- AlIn3P3Sb (R3m, #160): HISS+SOC calculated min. direct gap 0.153 eV